Computed values

When SiH(SiH₃)₂-F + H2O (aqueous Si-F cleavage assisted by HF, cluster model of halogen-etched Si) (3 additional explicit water molecules, 1 M etchant, direct pathway without adduct formation) is calculated with r2SCAN-D4/SMD//B3LYP-D4 (remark: this method missed its lab check; the change with temperature is unreliable), the decadic logarithm of the Eyring–Polanyi rate per bond in s⁻¹ at 80 °C with etchant at 1 mol dm⁻³ is 2.3.

We ran PBE0-D3(BJ)/SMD//B3LYP-D4 on the aqueous oxidation of the Ge-H bond of GeH(GeH3)2-H (a cluster model of germanium) by H2O2 with NH3 (3 further explicit waters, etchant at 1 mol/L, its parts already together, one-step oxidation) (remark: this method missed its lab check; the change with temperature is unreliable; B3LYP-D4 and ωB97M-V disagree, so the saddle may be misplaced; ωB97M-V's barriers for Ge and SiGe are far above those from measured etch rates) and found that its log10 of the Eyring rate constant per bond (s⁻¹) at 80 °C and 1 M preassociated etchant is -7.2.